First-principles data

Ga9Ru2Ba (P6/mmm) / r2SCAN meta-GGA / reflectance at 450 nm: 56 % / reflectance at 550 nm: 52 % / reflectance at 633 nm: 57 % / reflectance at 650 nm: 57 %
AlZn2Pd3 (Cmmm) / r2SCAN meta-GGA / reflectance at 450 nm: 39 % / reflectance at 550 nm: 57 % / reflectance at 633 nm: 75 % / reflectance at 650 nm: 78 %
Sn4AgCu (C2/c) / r2SCAN meta-GGA / reflectance at 450 nm: 76 % / reflectance at 550 nm: 78 % / reflectance at 633 nm: 78 % / reflectance at 650 nm: 78 %
ScMg14Ag (P4/mmm) / r2SCAN meta-GGA / reflectance at 450 nm: 83 % / reflectance at 550 nm: 83 % / reflectance at 633 nm: 82 % / reflectance at 650 nm: 83 %
AgCaO2 (Cmme) / r2SCAN meta-GGA / reflectance at 450 nm: 32 % / reflectance at 550 nm: 38 % / reflectance at 633 nm: 50 % / reflectance at 650 nm: 51 %
Hf3ZrAu2 (P4mm) / r2SCAN meta-GGA / reflectance at 450 nm: 52 % / reflectance at 550 nm: 53 % / reflectance at 633 nm: 53 % / reflectance at 650 nm: 53 %
Sc2TiRu3 (P4/mmm) / r2SCAN meta-GGA / reflectance at 450 nm: 49 % / reflectance at 550 nm: 51 % / reflectance at 633 nm: 50 % / reflectance at 650 nm: 49 %
AuPdNi (P4/nmm) / r2SCAN meta-GGA / reflectance at 450 nm: 61 % / reflectance at 550 nm: 65 % / reflectance at 633 nm: 66 % / reflectance at 650 nm: 67 %
In2Se (I41/amd) / r²SCAN+rVV10 / reflectance at 450 nm: 56 % / reflectance at 550 nm: 50 % / reflectance at 633 nm: 53 % / reflectance at 650 nm: 53 %
Ga4ZnIr3Y2 (P-4m2) / r2SCAN meta-GGA / reflectance at 450 nm: 54 % / reflectance at 550 nm: 50 % / reflectance at 633 nm: 60 % / reflectance at 650 nm: 61 %
Al2PdNi3Hf2 (P-4m2) / r2SCAN meta-GGA / reflectance at 450 nm: 41 % / reflectance at 550 nm: 40 % / reflectance at 633 nm: 36 % / reflectance at 650 nm: 37 %
CaAu9Bi2 (R-3m) / r2SCAN meta-GGA / reflectance at 450 nm: 52 % / reflectance at 550 nm: 56 % / reflectance at 633 nm: 57 % / reflectance at 650 nm: 58 %
Sr2Pt3AuAs4 (P-4m2) / r2SCAN meta-GGA / reflectance at 450 nm: 40 % / reflectance at 550 nm: 43 % / reflectance at 633 nm: 51 % / reflectance at 650 nm: 54 %
Ca5Ni9P7 (P-6) / r2SCAN meta-GGA / reflectance at 450 nm: 41 % / reflectance at 550 nm: 45 % / reflectance at 633 nm: 43 % / reflectance at 650 nm: 43 %
SrPt3As (P4mm) / r2SCAN meta-GGA / reflectance at 450 nm: 54 % / reflectance at 550 nm: 58 % / reflectance at 633 nm: 60 % / reflectance at 650 nm: 61 %
Zn4Zr3Sc (P4/mmm) / r2SCAN meta-GGA / reflectance at 450 nm: 49 % / reflectance at 550 nm: 55 % / reflectance at 633 nm: 54 % / reflectance at 650 nm: 53 %
MgPt3Cu2 (Cmmm) / r2SCAN meta-GGA / reflectance at 450 nm: 55 % / reflectance at 550 nm: 56 % / reflectance at 633 nm: 61 % / reflectance at 650 nm: 62 %
Au3Ag2 (P4/m) / r2SCAN meta-GGA / reflectance at 450 nm: 37 % / reflectance at 550 nm: 86 % / reflectance at 633 nm: 93 % / reflectance at 650 nm: 93 %
Am2ON (R-3m) / r2SCAN meta-GGA / reflectance at 450 nm: 25 % / reflectance at 550 nm: 32 % / reflectance at 633 nm: 27 % / reflectance at 650 nm: 28 %
Sc3NbPd12 (P4/mmm) / r2SCAN meta-GGA / reflectance at 450 nm: 63 % / reflectance at 550 nm: 57 % / reflectance at 633 nm: 57 % / reflectance at 650 nm: 58 %
AlZn2Ni3 (P-3m1) / r2SCAN meta-GGA / reflectance at 450 nm: 41 % / reflectance at 550 nm: 53 % / reflectance at 633 nm: 56 % / reflectance at 650 nm: 57 %
ZnCa2Sb (Amm2) / r²SCAN+rVV10 / reflectance at 450 nm: 34 % / reflectance at 550 nm: 46 % / reflectance at 633 nm: 45 % / reflectance at 650 nm: 43 %
Bi5GaSr2 (I4mm) / r²SCAN+rVV10 / reflectance at 450 nm: 68 % / reflectance at 550 nm: 71 % / reflectance at 633 nm: 71 % / reflectance at 650 nm: 70 %
ZrYGe (P4/nmm) / r2SCAN meta-GGA / reflectance at 450 nm: 48 % / reflectance at 550 nm: 48 % / reflectance at 633 nm: 44 % / reflectance at 650 nm: 44 %